Compound	Space group	System	Functional	Remark	Result
2H-WSe2	#194	gold substituting for tungsten	r2SCAN+rVV10 with HSE06 band edges	-	highest stable charge 1 e
clean Al(111) surface	-	C atom (in C2H6N; bonded to 3 H and N; one of 2 alike) of the adsorbed product of the step Hf(NMe2)4 → Hf(NMe2)3* + NMe2*, surface coverage 0.91 nm⁻²	r2SCAN+rVV10	the product may have lower forms	shortest bond length C-H 1.09 Å; longest bond length C-H 1.10 Å; bond length C-N 1.44 Å; height above the adsorbate-free surface's top heavy atom 3.3 Å
H_O in a-InGaO (In:Ga = 1:1)	-	mean over 3 sites with 3×In + 1×Ga around each	hybrid DFT (HSE06)	a learned potential made the glass; not checked against measurements; in r2SCAN it would probably ionise first at some sites	lowest single-hop barrier (charge +1, H moves among the metals) 1.38 eV
amorphous SiO2 with one OH group to six Si (modelled as Si36O75H6)	-	reaction Si-OH + H2O → Si-OH + H2O of one molecule with one Si-OH bond, at one 1.62 Å bond picked as typical, with the attacked Si bonded to 4 O, and the leaving O to 1 H and 1 Si at an angle of 118° to the bond	r2SCAN+rVV10	barely checked against measurements; the glass is a bond-switching model; probably about 0.2 eV too low, to judge by coupled cluster on molecules; the highest of 2 saddles	transition-state energy (relative to the free gas and the empty glass) 0.90 eV; activation barrier (from the molecule's lowest state beside the bond) 1.47 eV
gas-phase reaction ZrCl4(AsH3) → ZrCl4 + AsH3	-	-	ωB97M-V//PBE0-D3(BJ)	not checked against measurements	bond dissociation enthalpy at 298 K 28.5 kJ/mol; Gibbs energy of reaction at 298 K and 1 bar -11 kJ/mol; Gibbs energy of reaction at 500 K and 1 bar -39 kJ/mol; Gibbs energy of reaction at 700 K and 1 bar -67 kJ/mol
intact N2 molecule in the interstitial space of amorphous In–Ga–Zn oxide (In/Ga/Zn = 2/1/1)	-	at a site next to a void, relaxing in charge state 0 to molecular N2 with one N not bonded to any metal and the other bonded to Zn at 2.43 Å, Fermi level at the CBM, relative to N2 gas	DFT (r2SCAN)	a learned potential made the glass; not checked against measurements; without dispersion; one site in one model	formation energy (charge 0) 0.23 eV
gaseous TaF5⁻	-	doublet, anion of: tantalum pentafluoride	ωB97X-D3(BJ)	-	Ta-F distance (center to ligand) 1.944 Å; smallest F-Ta-F angle 83 degrees; largest F-Ta-F angle 157 degrees
neutral Sr atom interacting with a neutral Nb atom in vacuum	-	head-on impact, CM-frame energies, lowest electronic state obtained	scalar-relativistic CCSD(T)	not checked against measurements	distance of closest approach (at 3000 eV) 0.4641 Å
bare Ru(0001)	-	C atom (in C13H17HfO; bonded to 3 H and C; C-C 1.47 Å) of reacted Hf(MeCp)2Me(OMe) (split into C13H17HfO (on Ru) and CH3 (on Ru)), coverage 0.63 per nm²	r2SCAN ΔSCF on r2SCAN+rVV10 geometries	not checked against measurements; other products may be lower	core-level C 1s binding-energy shift (relative to C bonded to 3 H and C in gaseous Hf(MeCp)2Me(OMe), after adding the adsorbate-free surface's work function) -0.65 eV; initial-state part of the C 1s shift (relative to C bonded to 3 H and C in gaseous Hf(MeCp)2Me(OMe), after adding the adsorbate-free surface's work function) 2.00 eV; final-state (screening) part of the C 1s shift (relative to C bonded to 3 H and C in gaseous Hf(MeCp)2Me(OMe), after adding the adsorbate-free surface's work function) -2.65 eV
CsCl-type RhAl(110) / 4 atomic planes of rock-salt TiN(001) / CsCl-type RhAl(110) junction	-	bottom/middle/top, surface cell ratio 7:10:7, ε_max = 1%, in-plane rotation of close-packed rows between adjacent crystals 9° (lower interface), 9° (upper interface)	DFT (r2SCAN)	this method missed its lab check; an idealized interface	work of adhesion (between the TiN and the upper RhAl) 1.40 J/m²
ZB InP	-	silicon substituting for indium, 1×10²⁰ cm⁻³ of defects in the +1 charge state, neglecting phonon-carrier scattering	HSE06 (partly with r2SCAN force constants) + T-matrix and Boltzmann transport	the same calculation in r2SCAN missed its lab check on dopants that give free carriers; the defect's scattering is probably a little low	mean phonon-defect scattering rate (0.5 THz) 0.038 ns⁻¹; mean phonon-defect scattering rate (1 THz) 0.77 ns⁻¹; mean phonon-defect scattering rate (1.5 THz) 6.1 ns⁻¹; mean phonon-defect scattering rate (2 THz) 24 ns⁻¹; mean phonon-defect scattering rate (3 THz) 76 ns⁻¹
additional indium atom in an amorphous SiOCN matrix containing 11% hydrogen	-	charge q = +2, EF − E_VBM = Eg/2, mean of the per-cell minimum-energy sites	DFT (r2SCAN)	not checked against measurements; the glass is a bond-switching model; charge or spin leaves the guest in some cells	solution energy (against bulk In) 3.72 eV; solution energy (against a free In atom) 1.32 eV
symmetric [1-10] tilt boundary Σ19 (116) with W solute in its core in body-centred cubic Mo	-	substitutional (Mo replaced), solute loading 3.27 atoms per nm²	LAK + Landauer transport	the same calculation in r2SCAN missed its lab check on pure metals' clean boundaries; the solute hardly binds there; the solute's site lies off the boundary plane; may not be converged	specific resistance added to the clean boundary's 0.013 fΩ m²; specific resistance 0.910 fΩ m²; mean electron reflection probability 52.1 %; Landauer conductance per area 0.5723 ×10¹⁵ S/m²
amorphous In-Zn oxide (In:Zn = 1:2)	-	O atom (bonded to 1 In and 3 Zn; 3.45 Å from the defect) at an O vacancy (charge +2; the missing O was bonded to 1 In and 3 Zn; nearest metals In at 2.3 Å, Zn at 2.4 Å, Zn at 2.5 Å, Zn at 2.7 Å and Zn at 3.3 Å)	DFT (r2SCAN)	not checked against measurements; a learned potential made the glass; without the cell's charged background, about 0.2 eV higher per unit of positive charge; with the core hole its sign may differ	initial-state O 1s binding-energy shift (relative to its element's mean in the defect-free film) 0.49 eV; initial-state O 1s binding-energy shift (relative to the same atom without the defect) 0.00 eV
Sc in place of one Si atom 1.5 Å below the Si-terminated CoSi2(111) surface	-	-	rev-vdW-DF2	-	height of Sc above the clean surface's top atoms -1.24 Å; displacement of Sc from the lattice site 0.22 Å; distance from Sc to the nearest Co 2.43 Å; distance from Sc to the nearest Si 2.65 Å; Bader charge of Sc 1.31 e; largest displacement of a host atom 0.39 Å
amorphous In-Ga-Zn oxide (In:Ga:Zn = 5:1:6)	-	O atom (bonded to 2 In and 1 Ga; 2.65 Å from the defect) at an O vacancy holding two H (charge 0; as two H on metals; the missing O was bonded to 3 In; nearest metals In at 2.0 Å, In at 2.4 Å, In at 2.5 Å, In at 2.6 Å and In at 3.1 Å)	DFT (r2SCAN)	not checked against measurements; a learned potential made the glass; includes a lasting rearrangement of the glass; with the core hole its sign may differ	initial-state O 1s binding-energy shift (relative to its element's mean in the defect-free film) 0.00 eV; initial-state O 1s binding-energy shift (relative to the same atom without the defect) 0.26 eV